Simulation summary

1. orthorhombic Bi1 Ca2 O6 P1 (Cmc2₁): DD-r2SCANH with spin-orbit coupling DD-r²SCANH direct–fundamental gap difference Eg,dir − Eg 0.00 eV
2. orthorhombic In1 La1 S3(001) (Pnma): r2SCAN ionization potential 6.5 eV
3. orthorhombic ordered In₀.₅Ga₀.₅N (Pmc2₁): HSE06 with spin-orbit coupling where it matters, at 300 K m*_DOS,e (HSE06) 0.14 m0
4. monoclinic Al1 Ge1 Zr2(010) (P2₁/m): r2SCAN work function Φ 3.8 eV
5. tetragonal Pr4 Sn15 Sr1 (P4/mmm), bromine interstitial: r2SCAN (remark: 4f moments left out) change in total magnetic moment of the cell on adding one Br atom 0.00 μ_B
6. trigonal As2 Sn2 Te5 (P3̄m1): HSE06 calculated Eg^dir 0.30 eV, calculated electronic band gap Eg with SOC included 0.11 eV
7. monoclinic B2 Mg1 O4(100) (C2/c): r2SCAN ionization potential 7.2 eV
8. rhombohedral Bi1 S2 Tl1 (R3̄m): r2SCAN mass density 7.26 g/cm^3, energy relative to the most stable decomposition products -19 meV/atom, E_coh per atom 3.06 eV/atom
9. orthorhombic Ag1 P1 S1 (Pnma): G0W0 from r2SCAN (with r2SCAN's spin-orbit coupling added) minimum vertical band gap from one-shot GW with spin-orbit coupling 1.17 eV, calculated G₀W₀+SOC gap difference Eg(direct) − Eg(fundamental) 0.17 eV
10. cubic Li1 Pd6 Pt1(111) (Fm3̄m): RPBE H adsorption energy (RPBE) -0.55 eV, S adsorption energy (RPBE) -1.69 eV, RPBE adsorption energy of H relative to that of S 1.15 eV
11. hexagonal Co3 Ni1 (P6₃/mmc), double counting: fixed, kelvin: 600: r2SCAN+DMFT at 600 K with a fixed double counting spectral weight on magnetic ions normalised to the total at the poorer edge of the DMFT energy gap, assigned 0 if there is no gap or a broad band sets it 0.00 %
12. tetragonal Cu1 La16 Si11(112) (P4̄): r2SCAN surface formation energy 0.9 J/m2